Computed values

compound	symmetry	functional	remark	result
hexagonal VTe<sub>2</sub> (vanadium ditelluride)	P-6m2, No. 187	r2SCAN+rVV10	the magnetic order is undecided	largest site-resolved magnetic moment 1.26 μ_B; μ_0M_s 0.00 T; absolute DOS spin polarization at E<sub>F</sub> 4 %; lowest energy among non-FM spin configurations, referenced to FM -4 meV per magnetic atom
spinel cadmium ferrite	-	DFT-r2SCAN	-	largest site-resolved magnetic moment 3.91 μ_B; μ_0M_s 0.00 T; lowest energy among non-FM spin configurations, referenced to FM -56 meV per magnetic atom
TiOF	P42/m	DFT-r2SCAN	the magnetic order is undecided	largest site-resolved magnetic moment 0.67 μ_B; μ_0M_s 0.34 T; lowest energy among non-FM spin configurations, referenced to FM 1 meV per magnetic atom
cubic Ca<sub>6</sub>VO<sub>8</sub>	Fm-3m, No. 225	r2SCAN+U	the magnetic order is undecided	largest site-resolved magnetic moment 0.83 μ_B; μ_0M_s 0.06 T; lowest energy among non-FM spin configurations, referenced to FM 0.0 meV per magnetic atom
Ho3S2	R-3m	DFT-r2SCAN	4f moments left out	largest site-resolved magnetic moment 0.16 μ_B; μ_0M_s 0.10 T; absolute DOS spin polarization at E<sub>F</sub> 28 %
cubic Y<sub>2</sub>Co<sub>2</sub>O<sub>7</sub>	Fd-3m, No. 227	DFT-r2SCAN	-	largest site-resolved magnetic moment 0.96 μ_B; μ_0M_s 0.00 T; lowest energy among non-FM spin configurations, referenced to FM -9 meV per magnetic atom
hexagonal Y<sub>10</sub>Ga<sub>3</sub>Bi<sub>3</sub>	P-62m, No. 189	DFT-r2SCAN	the magnetic order is undecided	largest site-resolved magnetic moment 0.08 μ_B; μ_0M_s 0.02 T; absolute DOS spin polarization at E<sub>F</sub> 9 %; lowest energy among non-FM spin configurations, referenced to FM 1 meV per magnetic atom
cubic UMn	Fd-3m, No. 227	DFT-r2SCAN	-	largest site-resolved magnetic moment 3.15 μ_B; μ_0M_s 0.34 T; absolute DOS spin polarization at E<sub>F</sub> 82 %